Relaxed structures from a DFT study of interstitial B near the interface of SiO2 on Si(001) (model 2)

They can include metastable forms and reference structures, such as a clean host or a free molecule. Learned potentials proposed many of the starting structures, and made any amorphous part.

A periodic cell (BH12O168Si334, net moment 1 μB), relaxed in HSE06:
515
Lattice="12.1738 12.1738 0 -12.1738 12.1738 0 0.0833 -0.0539 29.9199" pbc="T T T"
H -0.073 8.156 0.065
H -0.071 20.339 0.075
Si -3.13 6.943 0.228
Si -3.125 19.115 0.226
Si 7.023 10.734 0.551
Si -5.144 10.754 0.554
Si 4.103 5.262 0.687
O -4.336 7.934 0.687
O 7.836 7.915 0.701
Si 4.108 17.424 0.694
Si -11.243 12.574 0.835
Si 0.934 12.579 0.843
O -3.565 17.736 0.944
O -3.584 5.577 0.961
Si -2.127 3.004 1.103
O 3.904 6.813 1.091
Si -1.028 7.746 1.107
Si -2.123 15.183 1.114
O 3.901 18.974 1.096
Si -1.028 19.921 1.111
Si 0.009 4.093 1.225
O -10.128 11.426 1.168
O 2.047 11.43 1.178
H -8.651 13.403 1.177
H 3.527 13.397 1.18
Si -7.265 13.934 1.248
Si 0.01 16.269 1.248
Si -1.262 11.64 1.281
Si 10.911 11.633 1.288
Si 4.916 13.923 1.25
O 2.989 9.104 1.912
O 2.993 21.274 1.907
Si 7.311 8.84 1.966
Si -4.858 8.851 1.959
Si -6.02 12.231 2.228
Si 6.155 12.215 2.23
Si 1.13 2.336 2.3
Si -3.439 4.587 2.255
Si 1.131 14.51 2.314
Si -3.438 16.766 2.257
Si 3.548 7.658 2.438
Si -7.435 15.94 2.382
Si 4.746 15.928 2.388
Si 3.55 19.83 2.438
Si -0.126 6.063 2.475
Si -1.176 9.65 2.48
Si -9.656 10.563 2.472
Si 2.517 10.565 2.48
Si -2.247 13.322 2.501
Si 9.923 13.32 2.497
Si -0.127 18.243 2.486
Si -1.18 21.819 2.489
Si -6.578 8.014 3.528
Si 5.591 8.011 3.533
Si -5.436 16.453 3.549
Si -3.138 9.194 3.632
Si 9.031 9.188 3.639
Si -7.814 11.501 3.624
Si 4.36 11.496 3.634
Si -4.24 12.841 3.649
Si 6.742 16.443 3.555
Si 2.956 3.007 3.683
Si 1.794 6.676 3.71
Si 7.934 12.829 3.65
Si 2.96 15.178 3.691
Si 1.796 18.851 3.714
Si -1.898 5.455 3.836
Si 0.637 10.221 3.845
Si -1.902 17.636 3.842
Si 0.64 22.391 3.841
Si -0.522 1.811 3.879
Si -0.523 13.989 3.892
Si -6.036 6.13 4.905
Si 6.136 6.132 4.909
Si -2.531 7.354 5.048
Si -7.225 9.727 5.031
Si 4.944 9.72 5.039
Si -3.676 11.002 5.025
Si 8.495 10.993 5.034
Si -8.489 13.344 4.979
Si 3.682 13.339 4.987
Si 7.312 14.646 5.001
Si -4.861 14.66 4.999
Si 2.396 4.839 5.054
Si 0.052 12.108 5.142
Si 2.395 17.012 5.058
Si -2.535 19.528 5.061
Si 0.053 24.278 5.133
Si -1.194 3.65 5.162
Si 1.226 8.427 5.179
Si -1.198 15.834 5.171
Si 1.227 20.6 5.18
Si 4.297 5.485 6.311
Si 4.299 17.654 6.309
Si -4.309 6.707 6.409
Si -0.672 7.89 6.436
Si -9.061 9.095 6.405
Si 3.107 9.094 6.416
Si -5.458 10.376 6.415
Si 6.71 10.36 6.423
Si -1.837 11.549 6.411
Si 10.344 11.534 6.41
Si -10.273 12.738 6.414
Si 1.899 12.738 6.43
Si -6.68 14.015 6.354
Si 5.493 13.999 6.358
Si -3.06 15.217 6.435
Si 9.122 15.197 6.426
Si -4.315 18.88 6.419
Si -0.669 20.06 6.442
Si 0.623 4.272 6.485
Si 0.622 16.449 6.495
Si -6.061 12.208 7.746
Si -7.279 15.846 7.717
Si 4.892 15.833 7.712
Si 3.692 19.448 7.742
Si 1.26 2.4 7.763
Si -3.654 4.868 7.75
Si -0.026 6.089 7.813
Si 3.688 7.271 7.753
Si -4.882 8.541 7.764
Si 7.284 8.53 7.784
Si -1.236 9.735 7.777
Si -9.682 10.921 7.767
Si 2.491 10.921 7.786
Si 6.101 12.185 7.751
Si -2.432 13.38 7.767
Si 9.745 13.358 7.766
Si 1.252 14.577 7.778
Si -3.666 17.054 7.777
Si -0.025 18.266 7.827
Si -1.231 21.899 7.788
Si -0.579 1.778 9.107
Si 3.077 3.05 9.1
Si -1.846 5.461 9.147
Si 1.834 6.717 9.117
Si -6.692 7.92 9.12
Si 5.471 7.915 9.146
Si -3.061 9.136 9.126
Si 9.117 9.114 9.137
Si 0.614 10.345 9.108
Si -7.87 11.578 9.103
Si 4.304 11.564 9.136
Si 7.932 12.74 9.121
Si -4.241 12.788 9.13
Si -0.595 13.972 9.126
Si 3.078 15.211 9.109
Si -5.478 16.435 9.137
Si 6.714 16.409 9.102
Si 1.848 18.892 9.118
Si 0.633 22.504 9.107
Si -1.848 17.643 9.167
Si 2.444 4.876 10.449
Si -6.031 6.09 10.433
Si 2.466 17.051 10.443
Si -1.22 3.596 10.451
Si 6.108 6.103 10.495
Si -2.442 7.323 10.472
Si 1.214 8.543 10.486
Si 4.883 9.748 10.51
Si -7.278 9.767 10.469
Si 8.529 10.927 10.51
Si -3.634 10.969 10.493
Si 0.015 12.149 10.501
Si -8.49 13.39 10.459
Si 3.672 13.378 10.488
Si -4.861 14.598 10.496
Si 7.303 14.554 10.454
Si -1.225 15.793 10.485
Si -2.437 19.492 10.51
Si 1.244 20.712 10.501
Si 0.033 24.307 10.492
Si 0.603 4.253 11.778
Si 4.268 5.486 11.814
Si -4.246 6.726 11.834
Si -0.637 7.953 11.836
Si -9.097 9.193 11.837
Si 3.02 9.198 11.842
Si -5.463 10.378 11.835
Si -10.295 12.758 11.829
Si 5.501 13.945 11.85
Si -6.686 13.966 11.848
Si 9.131 15.126 11.798
Si 0.627 16.44 11.78
Si 4.335 17.633 11.76
Si 6.713 10.325 11.886
Si -1.806 11.541 11.878
Si 10.384 11.497 11.858
Si 1.847 12.757 11.858
Si -3.047 15.199 11.873
Si -4.254 18.909 11.879
Si -0.606 20.114 11.857
Si 3.785 19.497 13.05
Si 1.241 2.43 13.117
Si -3.659 4.816 13.069
Si -0.071 6.078 13.103
Si 3.655 7.35 13.11
Si 1.266 14.636 13.13
Si 4.941 15.818 13.143
Si -0.011 18.251 13.133
Si -4.792 8.605 13.194
Si 9.712 13.295 13.19
Si -2.437 13.358 13.231
Si -7.275 15.823 13.154
Si -3.653 17.068 13.193
Si 7.369 8.557 13.296
Si -1.193 9.742 13.303
Si -9.692 10.982 13.288
Si 2.398 10.957 13.314
Si -6.116 12.143 13.251
Si 6.021 12.104 13.255
Si -1.167 21.903 13.316
Si 1.933 18.882 14.272
Si -0.582 1.776 14.434
Si 1.764 6.756 14.351
Si 3.071 3.022 14.47
Si -1.905 5.416 14.453
Si -6.609 7.948 14.482
Si 5.456 7.947 14.508
Si -0.547 14.032 14.473
Si 3.124 15.205 14.463
Si -5.47 16.448 14.54
Si 6.771 16.409 14.508
Si -1.827 17.65 14.543
Si -4.288 12.726 14.591
Si 7.869 12.659 14.569
Si 9.199 9.146 14.744
Si -3.021 9.178 14.687
Si -7.876 11.511 14.733
Si 4.217 11.5 14.714
Si 0.678 22.552 14.693
Si 0.583 10.371 14.754
Si 2.363 4.926 15.624
Si 2.633 17.155 15.64
Si -1.279 3.554 15.765
Si 5.89 6.076 15.78
Si -5.776 6.18 15.775
Si 7.385 14.564 15.835
Si -1.136 15.836 15.844
Si 1.613 20.632 15.763
Si -2.761 7.117 15.851
Si -8.512 13.457 15.948
Si 3.66 13.455 15.941
Si -4.78 14.636 15.861
Si -0.026 0.114 15.988
Si 1.095 8.357 15.951
Si -0.004 12.358 16.006
Si -2.175 19.462 15.993
Si -7.18 9.6 16.086
Si 4.725 9.561 16.066
Si -3.634 11.024 16.129
Si 8.452 10.952 16.134
O -4.283 6.649 16.411
Si 0.504 4.44 16.93
Si 3.916 5.977 17.004
Si 0.726 16.753 16.957
Si 4.31 18.193 16.987
Si -0.057 19.704 16.97
Si -0.71 7.28 17.129
Si 10.088 12.374 17.225
Si -2.047 12.496 17.218
Si 5.554 14.133 17.186
Si -6.629 14.186 17.201
Si 9.318 14.685 17.174
Si -2.816 14.821 17.18
Si 3.09 8.212 17.304
Si -10.399 13.073 17.314
Si 1.794 13.144 17.338
Si 3.444 20.412 17.265
Si 6.583 10.002 17.443
Si -5.345 10.022 17.514
O -0.1 5.833 17.578
O 0.276 18.213 17.585
B -3.055 19.283 17.839
O -6.913 15.545 18.05
O 5.332 15.509 18.02
O -4.388 19.198 18.017
H -10.029 11.954 18.215
H 2.165 12.035 18.25
O 5.972 13.033 18.299
O -6.182 13.064 18.278
O -0.089 20.708 18.27
Si 1.404 2.972 18.479
O -0.81 8.073 18.539
Si 1.498 15.24 18.52
O -3.082 15.569 18.641
O -3.067 3.231 18.654
Si 4.174 4.391 18.679
Si 4.319 16.582 18.676
Si 7.025 8.176 18.925
O 2.909 8.454 18.925
O 3.109 20.626 18.869
O 2.834 3.544 19.028
Si -6.136 11.634 19.01
Si 5.937 11.585 18.999
O 2.943 15.803 19.045
O -2.302 19.532 18.956
O 10.056 9.985 19.063
O -2.231 10.179 19.107
O -3.32 7.863 19.336
Si -4.865 8.404 19.279
Si -1.323 20.782 19.293
O -5.835 7.092 19.406
Si 10.488 11.527 19.363
Si -1.671 11.673 19.361
Si -1.928 8.66 19.518
O 5.769 7.406 19.602
O -7.618 11.349 19.608
O 4.457 11.353 19.614
O 0.414 2.906 19.757
O -0.108 11.694 19.831
O 0.51 15.171 19.804
O -0.136 23.845 19.863
H 7.861 8.672 20.034
O 4.774 4.969 20.062
O 4.955 17.109 20.063
O 6.993 11.553 20.23
Si -3.289 15.416 20.244
O -5.101 11.719 20.257
Si 8.892 15.223 20.25
Si 2.808 8.301 20.538
H -5.109 9.193 20.509
O 7.882 13.997 20.524
O -4.267 14.17 20.536
Si 3.078 20.448 20.482
O 9.575 12.014 20.606
O -2.519 12.252 20.614
Si 5.512 18.522 20.602
Si 5.156 6.393 20.713
O -9.846 12.153 20.76
O 2.304 12.191 20.832
O -0.81 20.825 20.799
O 1.286 7.985 20.947
Si -8.51 11.246 20.946
O -1.855 15.126 20.921
O -1.879 2.698 20.956
O -3.89 4.362 20.977
O -1.318 8.669 21
Si 3.614 11.242 20.982
Si 8.074 12.465 21.005
Si -4.035 12.649 21.022
O -3.98 16.696 20.965
O 4.266 19.473 20.992
O 1.667 19.883 21.019
Si -0.292 2.708 21.183
O 3.787 7.15 21.152
O -8.915 9.711 21.173
O 3.203 9.707 21.213
Si -11.414 12.079 21.163
Si 0.723 12.11 21.168
Si -0.279 14.958 21.188
O 0.138 13.499 21.735
Si 0.222 20.012 21.725
O 0.235 1.303 21.771
Si -0.1 7.934 21.763
O -0.412 18.535 21.813
O -5.728 5.978 21.874
O -0.548 6.391 21.859
O -5.954 18.183 21.887
O 0.052 3.859 22.242
O -7.64 11.698 22.219
O 4.531 11.68 22.23
O 0.587 10.984 22.289
O 0.108 16.01 22.332
Si 7.395 16.901 22.29
Si -4.904 16.992 22.279
O 0.652 23.15 22.307
H 7.9 12.323 22.451
H -4.197 12.501 22.47
O -5.648 15.619 22.738
O 6.577 15.574 22.743
Si -0.197 5.272 22.954
Si -0.187 17.449 22.973
O 0.011 8.656 23.215
O 0.21 20.777 23.159
O -3.883 5.155 23.573
Si 0.001 10.237 23.575
O -3.99 17.426 23.553
Si 0.073 22.345 23.559
O 1.142 5.746 23.698
O -7.219 13.729 23.721
O 4.977 13.723 23.734
O 10.719 10.659 23.805
O -1.492 10.807 23.816
Si -7.584 12.165 23.757
Si 4.599 12.162 23.764
O 1.111 17.945 23.77
O -1.424 17.491 23.988
O -1.34 5.26 24.077
Si -6.107 14.827 24.076
Si 6.111 14.799 24.086
O -9.028 11.899 24.431
O 3.151 11.914 24.437
Si -2.737 4.745 24.644
O -6.469 11.381 24.606
O 5.721 11.38 24.607
Si -2.816 17 24.595
O -2.689 15.391 24.745
O -2.602 3.135 24.765
O -3.985 10.638 24.798
O 8.206 10.586 24.788
O 7.336 14.021 24.82
O -4.886 14.065 24.832
O 0.952 10.516 24.859
O 0.975 22.645 24.874
O 3.204 5.266 25.044
O 5.603 6.334 24.974
O -5.857 8.866 24.976
O 6.294 8.864 24.964
Si 9.727 11.046 25.026
Si -2.479 11.131 25.05
O 3.217 17.368 25.03
O 5.583 18.516 24.96
O -6.767 15.906 25.064
O 5.472 15.899 25.069
Si 1.616 5.409 25.191
O -2.566 12.745 25.24
O 9.654 12.665 25.203
Si 1.638 17.564 25.229
Si -5.467 10.383 25.359
Si 6.717 10.371 25.353
Si 8.836 14.046 25.443
Si 4.709 5.097 25.51
Si -9.789 10.971 25.502
Si 2.368 10.989 25.494
Si -3.389 14.124 25.455
Si 4.73 17.25 25.498
O 0.963 3.981 25.631
O 0.951 16.15 25.659
Si -6.144 7.582 25.894
Si 6.012 7.592 25.898
O -8.866 9.709 25.914
O 3.277 9.713 25.892
O -2.997 5.425 26.092
O -3.034 17.683 26.05
O 1.211 6.631 26.177
O -1.878 10.227 26.244
O 1.285 18.787 26.231
O -1.872 22.336 26.247
O -9.27 14.618 26.537
O 2.891 14.616 26.572
O -4.817 7.211 26.734
O 0.443 1.563 26.849
Si 1.379 2.909 26.779
O 7.327 7.262 26.773
Si 1.364 15.079 26.807
O -7.332 7.894 26.941
O 4.798 7.889 26.916
O -10.042 11.76 26.884
O 2.124 11.765 26.884
O 0.429 13.735 26.868
O -5.534 10.548 26.986
O 6.643 10.537 26.981
O 8.762 14.341 27.026
O -3.44 14.413 27.042
O 4.712 5.139 27.124
O 4.729 17.305 27.113
H -8.556 14.792 27.154
H 3.604 14.792 27.191
Si -3.917 5.997 27.294
Si -8.447 8.988 27.309
Si 3.693 8.99 27.286
Si -3.933 18.212 27.288
O -0.194 8.508 27.5
O -0.152 20.675 27.52
Si 1.047 7.431 27.577
Si -1.067 9.888 27.587
Si 1.09 19.601 27.616
Si -1.048 22.042 27.592
Si -11.281 12.403 27.685
Si 0.892 12.403 27.699
O -4.891 16.987 27.764
O 7.29 16.957 27.781
O 2.383 8.291 27.919
O -0.171 11.205 27.885
O -0.175 23.381 27.86
O 2.423 20.463 27.955
O -6.757 15.08 28.098
O 5.406 15.068 28.104
O 1.188 3.688 28.164
O 1.165 15.863 28.188
Si -6.421 16.671 28.16
Si 5.754 16.657 28.163
O -7.755 10.032 28.347
O 4.403 10.025 28.323
O 5.467 12.443 28.295
O -6.699 12.458 28.298
Si 5.812 10.847 28.365
Si -6.353 10.863 28.376
O -3.054 6.572 28.543
O -2.888 12.345 28.526
O 9.29 12.312 28.537
O -3.053 18.761 28.537
Si -3.318 13.905 28.555
Si 8.861 13.87 28.551
O 0.885 6.273 28.715
O -2.188 9.802 28.774
O 0.908 18.451 28.758
O -2.163 21.953 28.785
Si -6.332 13.839 29.063
Si 5.84 13.823 29.06
O -10.909 12.897 29.184
O 1.276 12.901 29.193
Si 1.297 4.799 29.307
O -4.739 13.977 29.312
O 7.434 13.958 29.294
Si 1.3 16.966 29.335
O -2.334 2.644 29.417
O -2.331 14.839 29.426
Si -2.785 11.108 29.605
Si 9.394 11.078 29.614
O -6.704 17.29 29.614
O 5.468 17.284 29.613
O 2.851 4.771 29.804
O 2.859 16.918 29.815
